Computed values

* cubic Y2Ge2O7 (space group Fd-3m), temperature: 300: Boltzmann equation in PET-MAD, on a structure that the potential relaxed and DFT didn't MLIP-BTE ⟨κ_lat⟩ at 300 K 7.69 W/m·K, κ_L along the highest-κ_L direction (BTE, MLIP, 300 K) 7.69 W/m·K, min. principal κ_L (300 K, BTE, MLIP) 7.69 W/m·K, lattice thermal conductivity anisotropy ratio κ_max/κ_min at 300 K (BTE, machine-learned potential) 1.00, mean phonon thermal conductivity κ_ph at 300 K for isotopically pure material (Boltzmann transport, machine-learned force field) 7.72 W/m·K, mean relative phonon linewidth at 300 K (BTE, machine-learning potential) 1.90 %
* hexagonal BaCoO3: r2SCAN+U (remark: the magnetic order is undecided) net magnetization 0.2 μB per atom
* monoclinic AuAlSnTe4 (space group P2/m): Boltzmann equation in r2SCAN+rVV10 proportion of κ_L due to wave-like phonon tunnelling at 300 K (Boltzmann equation, r2SCAN) 14.34 %, average phonon linewidth-to-frequency ratio at 300 K from the Boltzmann transport equation with r2SCAN 6.42 %
* orthorhombic BaIn2Se4 (space group Fddd): HSEsol enthalpy of formation -1.2 eV/atom
* tetragonal HfCu4Si2 (space group P42/mnm): r2SCAN bulk elastic modulus 162 GPa
* trigonal CaLaSiI3 (space group P3m1): r2SCAN, for the best-conducting or the mean polarisation (remark: above a zero of ε1 at 1.57 eV that is too damped to count) lowest plasmon energy (best-conducting or mean polarization) 14.75 eV
* Cs2Cd2Te3 (space group I4/m): r2SCAN+rVV10 elastic shear modulus 5 GPa, E 15 GPa
* orthorhombic Al5Si3 (space group Pmma): r2SCAN computed E_g 0.0 eV
* rhombohedral SrSn2Sb2 (space group R-3m): rev-vdW-DF2 atomic volume 33 Å³/atom
* monoclinic Ta6O(112) surface (space group C2/c): r2SCAN E_surf 2.5 J/m2
* Ta9WGa6C2 (space group P312), (2-1-12) surface: r2SCAN electron work function 4.4 eV
* cubic Y4ON3 (space group Pm-3m): r2SCAN rms Fermi velocity 8.35 10⁵ m/s, intraband plasma frequency for a-axis polarisation 4.43 eV, plasma frequency for light polarized along b 4.43 eV, plasma frequency ω_p along c 4.43 eV
* monoclinic Li2SrPbV2O8 (space group Pc): DD-RSH-CAM with spin-orbit coupling computed E_g^dir − E_g (DD-RSH-CAM) 0.31 eV
* tetragonal AuGaTe2 (space group P42/mbc): r2SCAN+rVV10 bulk elastic modulus 33 GPa
* K2Cu3Se3 (space group P63/mcm): r2SCAN+rVV10, for the best-conducting or the mean polarisation lowest plasmon energy (best-conducting or mean polarization) 1.78 eV
* InWO4 (space group C2/m): r2SCAN with independent particles and G0W0's gap, at long wavelengths zero-frequency birefringence at the independent-particle level 0.490, index of refraction n(λ → ∞) at the independent-particle level 2.34
* tetragonal RbNaIn2Te4 (space group P4/mcc): r2SCAN+rVV10 elastic shear modulus 13 GPa, E 32 GPa
* V2Os7C (space group P63/mmc): r2SCAN (remark: metallic, and in good metals electrons carry most of the heat) Debye-averaged speed of sound 3.87 km/s, maximum speed of sound in any direction 6.40 km/s, minimum sound velocity over all directions 3.35 km/s, acoustic impedance Z (polycrystal) 112.5 MRayl, Cahill–Watson–Pohl κ_L,min at T = 300 K 1.12 W/m·K
* Ga2Al3SeI9 (space group P1): r2SCAN computed E_g 3.6 eV
* orthorhombic AuIn3Te5 (space group C222): r2SCAN+rVV10 ρ_calc 6.37 g/cm³, energy relative to the most stable decomposition products 13 meV/atom, cohesive energy E_c 3.04 eV/atom
* monoclinic Zn2Sn2Sb3As (space group C2): r2SCAN+rVV10 net magnetization 0.0 μB per atom
* orthorhombic CaV4O11 (space group Cmcm), temperature: 300, mass of: Ca, mass: 112.4: Boltzmann equation in the hybrid HSE06, with Ca's mass set to 112.4 proportion of lattice thermal conductivity due to interband phonon tunnelling at 300 K (Boltzmann transport, HSE06, modified mass for one element) 26.00 %, proportion of heat-carrying phonon scattering due to 4-phonon interactions at 300 K (Peierls-Boltzmann equation, HSE06 hybrid functional, one element assigned a different mass) 33.0 %, MFP above which phonons carry half of the heat at 300 K (HSE06 Boltzmann transport, mass of one element altered) 2.5 nm, HSE06 phonon BTE thermal conductivity in the a direction at 300 K with a modified mass for one atomic species 3.35 W/m·K, lattice thermal conductivity along the b axis at 300 K from the Boltzmann transport equation in HSE06 with the atomic mass of one element changed 0.60 W/m·K, κ_lat,c (300 K, BTE, HSE06, mass substitution on one element) 1.36 W/m·K
* rhombohedral InRhO3 (space group R-3): r2SCAN ρ_calc 7.55 g/cm³, energy relative to the most stable decomposition products 62 meV/atom, cohesive energy E_c 4.58 eV/atom
* trigonal CsAu3In6 (space group P-3m1): r2SCAN atomic volume 28 Å³/atom
* Li3Cu3In6Sn2S14 (space group P1): r2SCAN+rVV10 bulk elastic modulus 48 GPa
* WO2 (space group Fm-3m), temperature: 300: HSE06 fractional four-phonon scattering rate Γ_4/Γ_tot of heat-carrying phonons at 300 K from the HSE06 Boltzmann transport equation (BTE) 1.6 %, HSE06 BTE mean free path Λ_50 at 50% thermal conductivity accumulation at 300 K 68.2 nm
* orthorhombic HgAs2 (space group Pna21), temperature: 300: r2SCAN phonon thermal conductivity κ_ph in the direction where it is highest, from the Boltzmann equation with r2SCAN at 300 K 0.99 W/m·K, κ_L (avg., isotopically pure, 300 K, r2SCAN-BTE) 0.81 W/m·K, relative weight of four-phonon processes in the scattering of heat-conducting phonons at 300 K (r2SCAN Boltzmann transport) 25.1 %, r2SCAN BTE mean free path Λ_50 at 50% thermal conductivity accumulation at 300 K 60.6 nm, a-axis lattice thermal conductivity at 300 K (r2SCAN, phonon BTE) 0.85 W/m·K, lattice contribution to the thermal conductivity along b at 300 K (Boltzmann transport, r2SCAN meta-GGA) 0.58 W/m·K
* monoclinic Ca3MgB8O16 (space group Pc): G0W0@r2SCAN computed min. direct gap (G0W0, incl. SOC) 9.09 eV, computed G₀W₀+SOC gap difference E_g(direct) − E_g(fundamental) 0.15 eV
* tetragonal Pb5TeS4 (space group I4/m): HSE06 computed minimum direct energy gap 0.81 eV
* orthorhombic CdGa4As2Se4(010) surface (space group C222): r2SCAN+rVV10 VBM depth below vacuum 5.0 eV
* Zr3N2 (space group Immm): r2SCAN principal plasma energy ratio ħω_p,mid/ħω_p,max 0.66, flat-surface absorptance averaged over the solar spectrum 43 %, visible light transmission (VLT) at 10 nm film thickness 23 %, localized surface plasmon resonance quality factor −ε_1/ε_2 at 633 nm 0.05, reflectance R at λ = 633 nm 58 %, absolute reflectance anisotropy between polarizations at 633 nm 9 points
* rhombohedral LaY3Rh3PtSbTe3(0001) surface (space group R3m): r2SCAN+rVV10 (remark: may be polar) E_surf 1.3 J/m2